## Hf$_{7}$P$_{3}$ in P6$_{3}$mc
MS-PBEl results
DOS within ~0.4 eV of E$_{F}$: 0.787 states/eV per atom

## Fe$_{4}$GaIr$_{2}$Ru$_{2}$Ti$_{4}$Zn$_{3}$ in Fmm2, at p = 6 GPa
GAM results
remark: doubtful
DOS within ~0.4 eV of E$_{F}$: 0.891 states/eV per atom
electron spin polarization in an energy window around E$_{F}$: -60.73 %
maximum atom-resolved spin moment: 2.429 μB

## BiN$_{2}$Sc$_{3}$ in P6$_{3}$/mmc
DFT (r2SCAN) results
DOS within ~0.4 eV of E$_{F}$: 0.370 states/eV per atom

## NiO$_{6}$Sr$_{2}$Ta in Fm-3m, non-spin-polarized
DFT (PBEsol) results
DOS within ~0.4 eV of E$_{F}$: 0.293 states/eV per atom
energy with respect to the ferromagnetically initialized state: 112.5 meV per Ni atom

## Hf$_{2}$Nb$_{4}$ScZr in Cmm2, Cmm2 configuration, 67% heteroatomic pairs
DFT (r2SCAN) results
DOS within ~0.4 eV of E$_{F}$: 1.323 states/eV per atom
configurational energy relative to the ordered Cmm2 structure containing 0% unlike pairs: 3.926 meV per atom

## AlGa$_{4}$Ir in I4/mcm, (001) in-plane biaxial strain of -3.6%, no out-of-plane cell relaxation
DFT (PBEsol) results
DOS within ~0.4 eV of E$_{F}$: 0.359 states/eV per atom
energy relative to the unstrained structure: 32.95 meV per atom
average in-plane stress (σ$_{xx}$ + σ$_{yy}$)/2 (tensile > 0): -9.940 GPa

## Co$_{8}$Hf$_{3}$Sc in R3m
LAK results
DOS within ~0.4 eV of E$_{F}$: 1.259 states/eV per atom

## NiSiV in Pnma, uniaxial strain ε = +1.2% along [001]
DFT (r2SCAN) results
DOS within ~0.4 eV of E$_{F}$: 0.715 states/eV per atom
energy relative to the unstrained structure: 1.071 meV per atom
uniaxial stress (tension positive): 2.505 GPa

## CuSn2Sb3 in Cm
SCAN+rVV10 results
DOS within ~0.4 eV of E$_{F}$: 0.228 states/eV per atom

## Co$_{4}$GeSc$_{2}$Sn in P4/nmm, constrained to the Sc$_{2}$Ir$_{4}$SnGe lattice
r2SCAN+rVV10 results
DOS within ~0.4 eV of E$_{F}$: 0.602 states/eV per atom

## MoReTe$_{4}$ in P2$_{1}$/m
rev-vdW-DF2 results
DOS within ~0.4 eV of E$_{F}$: 0.456 states/eV per atom

## Al$_{9}$Cu$_{4}$Ni$_{2}$ in P-3m1
MS-PBEl results
DOS within ~0.4 eV of E$_{F}$: 0.232 states/eV per atom

## Hf2Nb2WC5 in R3m
TM results
DOS within ~0.4 eV of E$_{F}$: 0.290 states/eV per atom

## Sc5Ir6Al in Immm
vdW-DF-cx results
DOS within ~0.4 eV of E$_{F}$: 0.276 states/eV per atom

## Au$_{3}$Mo$_{4}$O$_{12}$ in Im-3, biaxial ε$_{∥}$ = -2%, (001) plane
DFT (r2SCAN) results
DOS within ~0.4 eV of E$_{F}$: 0.292 states/eV per atom
energy relative to the unstrained structure: 14.51 meV per atom
average in-plane stress (σ$_{xx}$ + σ$_{yy}$)/2 (tensile > 0): -9.701 GPa

## LuMn6Se8 in Fm-3m
hybrid DFT (HSE06) results
remark: not the ground state
DOS within ~0.4 eV of E$_{F}$: 0.145 states/eV per atom
electron spin polarization in an energy window around E$_{F}$: 99.58 %
maximum atom-resolved spin moment: 4.567 μB